{"compound": "pristine (110) facet of rutile-type TiO2", "system": "surface Ti atom (bonded to 5 O, and to Cl of the adsorbate; 1.4 Å below the adsorbate-free surface's top heavy atom; one of 3 alike) beside the adsorbed product of the step HfCl4 → HfCl3* + Cl*, θ = 0.87 nm⁻²", "method": "HSE06 ΔSCF on r2SCAN+rVV10 geometries", "remark": "its lab check passed, but had no case like this; the product may have lower forms; less sure, as electrons probably drifted into a level that the hole pulls down; less sure for a transition metal in a compound", "core-level Ti 2p3/2 binding-energy shift (relative to the substrate's own line) [eV]": 0.17}
{"compound": "gas-phase reaction SiI3OC(CH3)(CHC(CH3)(O)) → CH3C(O)CHCCH2 + SiI3OH", "method": "transition-state theory on CCSD(T)//PBE0-D3(BJ) with Lindemann falloff", "remark": "the same calculation in ωB97M-V missed its lab check on main-group rates", "log10 of the rate constant in s⁻¹ (300 °C, in 100 Pa of N2)": -13.5}